Simulation summary

[DFT-PBEsol] Ga₂AlP₂As (space group I4/mmm), using the In₂AlP₂As cell parameters: average nearest-neighbour interatomic distance = 2.652 Å, Ga-site bond length averaged over the 6 nearest neighbours = 2.708 Å
[DFT-PBEsol] VRuPd2 (space group P4/mmm), on the lattice of VRuCo2: average nearest-neighbour interatomic distance = 2.513 Å, Pd-site bond length averaged over the 12 nearest neighbours = 2.525 Å